{"compound": "Cs2ThI4Br2", "space_group": "C2/m", "method": "HSE06 hybrid DFT", "remark": "doubtful: it includes the strain energy of another functional's geometry", "mixing energy relative to Cs2ThI6 and Cs2ThBr6 in the P-3m1 structure [meV/atom]": -0.722}